First-principles data

GaN(10-10), with one OH on each top Ga and one H on each top N, after adsorbing 8.1 HF per nm², 0.99 nm² cell / r2SCAN+rVV10 (remark: a rebuilt layer, which a real surface needn't reach) / mean net atomic charge (Bader) before modification, surface O that gains 1 added H neighbors: -1.26 e / post-modification mean Bader charge of surface O bound to 1 added H: -1.24 e